Computed values

When chlorine heptoxide (C2/c) is calculated with r2SCAN+D4, the formation energy per atom is 0.2 eV per atom.